Calculated properties

According to r2SCAN+rVV10, a C atom (in C6H20HfN3O3Sn; bonded to 3 H and N; C-N 1.47 Å; one of 2 alike) of the adsorbed product of the step Sn-O-H* + Hf(NMe2)4 → Sn-O-Hf(NMe2)3* + HNMe2 (earlier: SnCl4 binds at O-H and loses Cl as HCl, then H2O replaces the grafted group's Cl with OH, releasing HCl (three times)) on α-cristobalite SiO₂ (101) with silanol number α_OH = 4.9 nm⁻² (single silanols) (θ = 0.61 nm⁻²) (remark: the product may have lower forms) has a min. C-H bond distance of 1.09 Å, a maximum C–H bond length of 1.10 Å and a Δz above the uppermost heavy atom of the adsorbate-free surface of 2.9 Å.

According to r2SCAN+rVV10, a C atom (bonded to 2 H and 2 C; one of 2 alike) of intact adsorbed BuOH on amorphous HfO₂ surface with OH at an areal density of 6.7 nm⁻² (θ = 0.84 nm⁻²) (remark: one small patch, and a learned potential made the glass) has a min. C-H bond distance of 1.09 Å, a maximum C–H bond length of 1.10 Å, a r(C-C) of 1.52 Å and a Δz above the uppermost heavy atom of the adsorbate-free surface of -0.3 Å.

At the r2SCAN+rVV10 level, a C atom (in C2H5; bonded to 3 H and C) of reacted ZnEt2 (split into C2H5Zn (on O) and C2H5 (on Al)) on bare α-Al2O3(0001) (coverage 0.73 per nm²) (remark: other products may be lower) shows a min. C-H bond distance of 1.09 Å, a maximum C–H bond length of 1.10 Å, a r(C-C) of 1.54 Å and a Δz above the uppermost heavy atom of the adsorbate-free surface of 3.0 Å.

According to r2SCAN+rVV10, a C atom (bonded to 2 H and 2 C) of intact adsorbed EtCOOH on clean Mo(110) (θ = 0.89 nm⁻²) has a min. C-H bond distance of 1.09 Å, a maximum C–H bond length of 1.10 Å, a smallest bonded C–C distance of 1.50 Å, an upper end of the C–C bond-length range of 1.52 Å and a Δz above the uppermost heavy atom of the adsorbate-free surface of 3.4 Å.

At the r2SCAN+rVV10 level, a C atom (bonded to 2 H, N and C; one of 2 alike) of gaseous trimethyl(pyrrolidino)silane (SiMe3(NC4H8)) (gas phase, single molecule) shows a min. C-H bond distance of 1.09 Å, a maximum C–H bond length of 1.10 Å, a length of the C–N bond of 1.46 Å and a r(C-C) of 1.53 Å.

According to r2SCAN+rVV10, a C atom (in CH3; bonded to 3 H, and to 3 Ru of the surface) of the adsorbed product of the step InMe3 → InMe2* + Me* on clean Ru(0001) (θ = 0.99 nm⁻²) (remark: the product may have lower forms) has a min. C-H bond distance of 1.11 Å, a maximum C–H bond length of 1.12 Å, a shortest C–Ru_surf bond distance of 2.28 Å, a maximum bond length r_max(C–Ru_surf) of 2.30 Å and a Δz above the uppermost heavy atom of the adsorbate-free surface of 1.7 Å.

According to r2SCAN+rVV10, a C atom (bonded to 3 H and Al) of intact adsorbed AlMe2Cl on bare RuAl (110) substrate (θ = 1.00 nm⁻²) (remark: at best metastable, as a reacted form is lower) has a min. C-H bond distance of 1.09 Å, a maximum C–H bond length of 1.10 Å, a length of the C–Al bond of 1.96 Å and a Δz above the uppermost heavy atom of the adsorbate-free surface of 3.4 Å.

According to r2SCAN+rVV10, a C atom (bonded to 3 H and C; C-C 1.53 Å; 0.3 Å below the adsorbate-free surface's top heavy atom) of intact adsorbed GaEt3 on pristine am-InGaZnO₄ surface (θ = 0.86 nm⁻²) (remark: one small patch, and a learned potential made the glass; partly dissociated, with a bond stretched by over 18%; at best metastable, as a reacted form is lower) has a min. C-H bond distance of 1.09 Å and a maximum C–H bond length of 1.10 Å.

According to r2SCAN+rVV10, a C atom (bonded to 3 H and C; one of 2 alike) of intact adsorbed HNEt2 on bare NiSi(010), in the setting Pnma, whose b is the shortest axis (coverage 0.89 per nm²) (remark: the thin slab distorts; the surface is metastable, as it has a lower form) has a min. C-H bond distance of 1.09 Å, a maximum C–H bond length of 1.10 Å, a r(C-C) of 1.51 Å and a Δz above the uppermost heavy atom of the adsorbate-free surface of 3.2 Å.

According to r2SCAN+rVV10, a C atom (in C2H5Zn; bonded to 2 H, C and Zn) of the adsorbed product of the step N-H* + ZnEt2 → N-ZnEt* + C2H6 on β-Si3N4(0001) with 6.0 NH2 and 6.0 NH per nm² (coverage 0.67 per nm²) (remark: the product may have lower forms) has a min. C-H bond distance of 1.09 Å, a maximum C–H bond length of 1.10 Å, a r(C-C) of 1.53 Å, a length of the C–Zn bond of 1.96 Å and a Δz above the uppermost heavy atom of the adsorbate-free surface of 1.7 Å.

According to r2SCAN+rVV10, a C atom (in C2H6Al; bonded to 3 H and Al; one of 2 alike) of the adsorbed product of the step Si-H* + AlMe3 → Si-AlMe2* + CH4 on Si(100)-(2×1) with the dangling bond of every dimer atom saturated by one H (θ = 0.85 nm⁻²) (remark: the product may have lower forms) has a min. C-H bond distance of 1.09 Å, a maximum C–H bond length of 1.10 Å, a length of the C–Al bond of 1.95 Å and a Δz above the uppermost heavy atom of the adsorbate-free surface of 3.6 Å.

At the r2SCAN+rVV10 level, a C atom (bonded to 3 H and Si, and to Ti of the surface; one of 2 alike) of intact adsorbed SiMe3(NHSiMe3) on pristine C54 TiSi₂(001) (θ = 0.64 nm⁻²) (remark: the thin slab distorts; the surface is metastable, as it has a lower form; a bond of the surface opens) shows a min. C-H bond distance of 1.09 Å, a maximum C–H bond length of 1.10 Å, a length of the C–Si bond of 1.89 Å, a C–Ti(surf) bond length of 2.55 Å and a Δz above the uppermost heavy atom of the adsorbate-free surface of 2.6 Å.

According to r2SCAN+rVV10, a C atom (in C2H5; bonded to 2 H and C, and to 3 W of the surface; one of 2 alike) of reacted AlEt3 (split into C2H5Al (on W) and 2 × C2H5 (on W)) on clean W(110) (θ = 0.88 nm⁻²) (remark: other products may be lower) has a min. C-H bond distance of 1.13 Å, a maximum C–H bond length of 1.14 Å, a r(C-C) of 1.52 Å, a shortest C–W_surf bond distance of 2.30 Å, a maximum bond length r_max(C–W_surf) of 2.41 Å and a Δz above the uppermost heavy atom of the adsorbate-free surface of 1.7 Å.

At the r2SCAN+rVV10 level, a C atom (in C6H18HfN3; bonded to 3 H and N; one of 6 alike) of the adsorbed product of the step O-H* + Hf(NMe2)4 → O-Hf(NMe2)3* + HNMe2 on (0001) surface of 4H-SiC with every top-layer Si atom terminated by a single OH (θ = 1.02 nm⁻²) (remark: an idealized termination; the product may have lower forms) shows a min. C-H bond distance of 1.09 Å, a maximum C–H bond length of 1.10 Å, a length of the C–N bond of 1.46 Å and a Δz above the uppermost heavy atom of the adsorbate-free surface of 2.7 Å.

At the r2SCAN+rVV10 level, a C atom (bonded to 2 H, O and C) of intact adsorbed EtOH on clean Cu(100) (θ = 0.99 nm⁻²) shows a min. C-H bond distance of 1.09 Å, a maximum C–H bond length of 1.10 Å, a length of the C–O bond of 1.45 Å, a r(C-C) of 1.50 Å and a Δz above the uppermost heavy atom of the adsorbate-free surface of 3.1 Å.

At the r2SCAN+rVV10 level, a C atom (bonded to 3 H and Ga; C-Ga 1.95 Å; one of 2 alike) of intact adsorbed GaMe3 on clean Ir(111) (θ = 0.98 nm⁻²) (remark: at best metastable, as a reacted form is lower) shows a min. C-H bond distance of 1.09 Å, a maximum C–H bond length of 1.10 Å and a Δz above the uppermost heavy atom of the adsorbate-free surface of 3.7 Å.